Calculated properties

crystal	space group	case	method	net Bader charge of iron [e]	μ(Fe) [μ_B]	relaxation volume [Å^3]	nearest Fe–Rh separation [Å]	nearest Fe–Al separation [Å]
cubic rhodium aluminide (RhAl)	Pm-3m	substitutional iron on the aluminum site	r2SCAN	0.68	3.27	0.3	2.59	2.96